A random substitutional alloy of YSi1−xCox (x = 0.5) [Cmcm, #63] was studied in r²SCAN, where its E_form equals -0.47 eV per atom.

A random substitutional alloy of Pt(Te1−xSx)2 (x = 0.76) [P-3m1, #164] was studied in r2SCAN+rVV10, where its E_form equals -0.40 eV per atom.

Ca3ZnO4 (calcium zinc oxide) [P4/mmm, #123] was studied in r²SCAN, where its E_form equals -2.74 eV per atom.

A random substitutional alloy of (WxTa1−x)2B (x = 0.75) [I4/mcm, #140] was studied in r²SCAN (remark: The cell didn't keep the structure that is given, since the atoms of one kind of site moved 0.16 Å together, so its values are those of a distorted form), where its E_form equals -0.37 eV per atom.

A random substitutional alloy of LaxY1−xNbO4 (x = 0.25) [C2/c, #15] was studied in r²SCAN, where its E_form equals -3.44 eV per atom.

A random substitutional alloy of GexSn1−xS (x = 0.107) [Pnma, #62] was studied in r2SCAN+rVV10, where its E_form equals -0.49 eV per atom.

A random alloy of Ni0.75Mg0.25MoO4 [P2/c] was studied in r2SCAN+U, where its E_form equals -1.91 eV per atom.

Within r²SCAN, Al6C3N2 [R-3m] is found to have an E_form of -0.63 eV per atom.

Within r2SCAN+rVV10, BaSr3Pd intermetallic [Cmc2_1, #36] is found to have an E_form of -0.27 eV per atom.

A random substitutional alloy of PbxTi1−xO2 (x = 0.738) [P4_2/mnm, #136] was studied in r²SCAN, where its E_form equals -1.54 eV per atom.

Within r²SCAN, a random substitutional alloy of MnxCo1−xSn2 (x = 0.75) [I4/mcm, #140] is found to have an E_form of 0.04 eV per atom.

A random substitutional alloy of SnxZr1−xO2 (x = 0.929) [P4_2/mnm, #136] was studied in r²SCAN, where its E_form equals -1.99 eV per atom.

Within r2SCAN+rVV10, Pt3RhSe8 (platinum rhodium selenide) [R-3m, #166] is found to have an E_form of -0.42 eV per atom.

A random substitutional alloy of BaxCa1−xMoO4 (x = 0.1) [I4_1/a, #88] was studied in r²SCAN, where its E_form equals -2.75 eV per atom.

TaNS [R-3m, #166] was studied in r2SCAN+rVV10, where its E_form equals -1.27 eV per atom.

Within r²SCAN, a random substitutional alloy of Ni2Hf0.75Ta0.25Al [Fm-3m, #225] is found to have an E_form of -0.60 eV per atom.

A random substitutional alloy of Cu3As0.75Fe0.25S4 [I-42m, #121] was studied in r²SCAN, where its E_form equals -0.32 eV per atom.

CdSnBr4 [C2/m] was studied in r2SCAN+rVV10, where its E_form equals -0.90 eV per atom.

Within r²SCAN, a random substitutional alloy of InAlO3 [R-3c, #167] is found to have an E_form of -2.47 eV per atom.

BaCu(PO4)F [P2_12_12_1, #19] was studied in r²SCAN, where its E_form equals -2.58 eV per atom.

Within r2SCAN+rVV10, TaVTe4 [P2/m] is found to have an E_form of -0.44 eV per atom.

A random substitutional alloy of ZrxHf1−xVSi (x = 0.75) [P4/nmm, #129] was studied in r²SCAN, where its E_form equals -0.80 eV per atom.

Sr2FeIr intermetallic [R3m, #160] was studied in r2SCAN+rVV10, where its E_form equals -0.10 eV per atom.

EuC2 [I4/mmm] was studied in r²SCAN, where its E_form equals -0.19 eV per atom. Experiment gives EuC2 (phase not stated) a formation enthalpy of -38.3 kJ/mol (298 K).

A random substitutional alloy of MgxNi1−xS (x = 0.875) [Fm-3m, #225] was studied in r²SCAN, where its E_form equals -1.50 eV per atom.

Within r²SCAN, a random substitutional alloy of FexNi1−xB (x = 0.5) [Cmcm, #63] is found to have an E_form of -0.24 eV per atom.

Bi2Si3O9 [P63/m] was studied in r²SCAN, where its E_form equals -2.45 eV per atom.

A random substitutional alloy of BaNbxSn1−xO3 (x = 0.25) [Pm-3m, #221] was studied in r²SCAN, where its E_form equals -2.62 eV per atom.

vanadium(IV) oxide(M) was studied in r2SCAN+U, where its E_form equals -2.46 eV per atom. In experiments on VO2 (P21/c), the formation enthalpy is -342 kcal/mol for V2O4, or -2.47 eV/atom (298 K).

A random alloy of Pb0.745Sr0.255S [Fm-3m] was studied in r2SCAN+rVV10, where its E_form equals -1.13 eV per atom.

Within r²SCAN, a random alloy of V0.5Mg0.5B2 [P6/mmm] is found to have an E_form of -0.46 eV per atom.

A random substitutional alloy of BPxAs1−xO4 (x = 0.238) [I-4, #82] was studied in r²SCAN, where its E_form equals -1.98 eV per atom.